| Crystal | Space group | Method | Bulk modulus [GPa] |
|---|---|---|---|
| lithium hexafluorozirconate | No. 162 | r²SCAN | 66 |